Computed values

We ran HSE06+D3(BJ) on trigonal ordered W₀.₅Mo₀.₅S₁.₅Se₀.₅ (P3m1, no. 156) and found that its computed electronic band gap is 1.08 eV.

When cubic AuBa₂As (Fm-3m, no. 225) is calculated with DD-r²SCANH, the computed electronic band gap is 0.99 eV.

We ran DFT-HSE06 on hexagonal Ti₂GeN (P6₃/mmc, no. 194) and found that its computed electronic band gap is 0.00 eV.

As measured, unstrained Ga2O3 (monoclinic, C2/m) has a band gap of 4.9 eV. When Rh2O3(II)-type Ga₂O₃ (ε = +2% along [001], all other strain components zero) is calculated with DFT-HSE06, the computed electronic band gap is 4.10 eV.

We ran PBEsol+DMFT on tetragonal TiZnCu₂S₄ (I-42m, no. 121) and found that its computed electronic band gap is 0.57 eV.

When CdSnF6 (Fm-3m) (on the lattice of CaSnF6) is calculated with DFT-HSE06, the computed electronic band gap is 5.90 eV.

When TiMoSi2C4 (P3m1) (at 4 GPa) is calculated with optB88-vdW, the computed electronic band gap is 0.00 eV.

We ran DFT-PBEsol on orthorhombic ordered Ba₀.₅Ca₀.₅NiRuGe₂ (C222, no. 21) and found that its computed electronic band gap is 0.00 eV.

We ran DFT-PBEsol on PtRhAl2 (I-4m2) (on the lattice of PtNiAl2) and found that its computed electronic band gap is 0.00 eV.

When tetragonal AlGaScN₃ (I4mm, no. 107) (uniaxially strained by +0.8% along [001]) is calculated with PBE0, the computed electronic band gap is 2.74 eV.

We ran DD-r²SCANH on Zn4O3S (I-42m) (at 8 GPa) and found that its computed electronic band gap is 3.13 eV.

When Si2Br (R-3m) is calculated with DD-r²SCANH, the computed electronic band gap is 1.89 eV.